{"formula": "VRh₃", "sg": "Pm3̄m, no. 221", "case": "Ag dopant on a Rh site, 1 out of 24", "xc": "r²SCAN+SOC", "density of states within about 0.4 eV of the Fermi level [states/eV per atom]": 0.724}
{"formula": "KLi2AsBr6", "sg": "R-3", "case": "(11-20) surface, 6.7 Å film", "xc": "PBEsol+D3", "remark": "doubtful: it includes the strain energy of another functional's geometry", "surface energy [J/m²]": 0.26}
{"formula": "(010)-oriented PtNi₂Ag₃O₆ surface", "sg": "C2/m, no. 12", "case": "4.5-Å-thick slab", "xc": "HSE", "remark": "doubtful", "theoretical band gap [eV]": 0.47}
{"formula": "In2AlNP2", "sg": "Imm2", "case": "(010) surface, 5.9 Å film", "xc": "SevenNet-0 (machine-learned potential)", "surface energy [J/m²]": 0.60}
{"formula": "NiPo", "sg": "P63/mmc", "case": "(10-10) surface, 3.6 Å film", "xc": "HSE", "density of states within about 0.2 eV of the Fermi level [states/eV per atom]": 0.435}
{"formula": "CdZn2O3", "sg": "Pm", "case": "N substituting for O (site 4 of 6), 8.33% N", "xc": "GGA-PBEsol", "net spin moment of the cell [μB]": 0.979, "largest spin moment on one atom [μB]": 0.435}
{"formula": "(100)-oriented Hf₂AlSi₂ surface", "sg": "Immm, no. 71", "case": "5.7-Å-thick slab", "xc": "HISS", "remark": "doubtful: it includes the strain energy of another functional's geometry", "surface energy [J/m²]": 2.04}
{"formula": "TaNb₉", "sg": "P4/mmm, no. 123", "xc": "MACE-MPA-0 (machine-learned potential)", "energy of formation [eV per atom]": 0.00}
{"formula": "Ca₂PtNiN", "sg": "P4/mmm, no. 123", "case": "Pb dopant on a Pt site, 1 out of 6", "xc": "HSE", "substitution energy [eV]": 1.42}
{"formula": "ErNiC₂", "sg": "Amm2, no. 38", "xc": "HISS", "theoretical band gap [eV]": 0.00}
{"formula": "In₂GaPAs₂", "sg": "Pm, no. 6", "case": "S dopant on an As site (site 4 of 4), 1 out of 8", "xc": "HSE", "remark": "doubtful", "substitution energy [eV]": 0.22}
{"formula": "BaSrAg₈Zn₂", "sg": "P6̄m2, no. 187", "xc": "HSE", "theoretical band gap [eV]": 0.00}
{"formula": "(010)-oriented SrPd₂Al surface", "sg": "Pmmn, no. 59", "case": "13.7-Å-thick slab", "xc": "LDA", "remark": "doubtful: it includes the strain energy of another functional's geometry", "surface energy [J/m²]": 1.32}
{"formula": "Rh₄PtGa₅", "sg": "P4/mmm, no. 123", "xc": "HISS", "density of states within about 0.2 eV of the Fermi level [states/eV per atom]": 0.229}
{"formula": "(110)-oriented KSrRhH₆ surface", "sg": "F4̄3m, no. 216", "case": "10.8-Å-thick slab", "xc": "HISS", "theoretical smallest direct gap [eV]": 4.877}
{"formula": "SrPdSn₃", "sg": "I4mm, no. 107", "case": "neutral missing Sn atom (9-fold site), 25-atom simulation cell, with respect to the elemental phases", "xc": "GGA-PBEsol", "defect formation energy [eV]": 1.39}